When Ge-substituted rutile TiO₂ (1 Ge_Ti per 16-f.u. cell) (stress-free, space group Fmmm) is calculated with PBEsol (remark: not checked against measurements), the theoretical band gap is 1.78 eV.

We ran HSE06 on r2SCAN+rVV10 geometries on perovskite SrTiO3 (stress-free, space group Cc) (remark: not checked against measurements) and found that its theoretical band gap is 3.49 eV.

We ran LDA on magnesium-doped HfO₂, antipolar orthorhombic phase (Pbca), 9.38% of cation sites doped, 4.69% of oxygen sites vacant as compensation (fully relaxed Hf₂₉Mg₃O₆₁ supercell, one special quasi-random structure) (remark: not checked against measurements) and found that its theoretical band gap (counting any defect levels) is 4.07 eV.

When Ga-doped wurtzite Al₀.₆₇Sc₀.₃₃N with Ga on 8.33% of cation sites ((0001) film, εxx = εyy = -1%, single SQS cell (Al₂₈Sc₁₆Ga₄N₄₈)) is calculated with HSE06 on r2SCAN+rVV10 geometries (remark: this method missed its lab check), the theoretical band gap (counting any defect levels) is 4.80 eV.

We ran r2SCAN+rVV10 on La-doped wurtzite GaN with La on 16.7% of cation sites ((0001) film, εxx = εyy = -1%, single SQS cell (Ga₄₀La₈N₄₈)) (remark: the same calculation in HSE06 missed its lab check) and found that its theoretical band gap (counting any defect levels) is 1.66 eV.

When Sr-doped polar orthorhombic ZrO₂ (Pca2₁) with Sr on 3.12% of cation sites and charge-compensating vacancies on 1.56% of O sites ((111) film, εxx = εyy = +1%, single SQS cell (Zr₃₁SrO₆₃)) is calculated with HSE06 on r2SCAN+rVV10 geometries (remark: not checked against measurements), the theoretical band gap (counting any defect levels) is 5.06 eV.

When a rutile-based superlattice of TiO₂ and SiO₂ layered parallel to the (110) plane (3 and 1 cation planes in turn, stress-free, space group Pmma) is calculated with HSE06 on r2SCAN+rVV10 geometries (remark: not checked against measurements; functionals give different space groups), the theoretical band gap is 2.90 eV.

When P21/c Hf₀.₅Zr₀.₅O₂ co-doped with 6.25% Y and 6.25% Sc on the cation sublattice, charge-compensated by vacancies on 3.12% of O sites (fully relaxed Hf₁₄Zr₁₄Y₂Sc₂O₆₂ supercell, one special quasi-random structure) is calculated with r2SCAN (remark: not checked against measurements), the theoretical band gap (counting any defect levels) is 4.13 eV.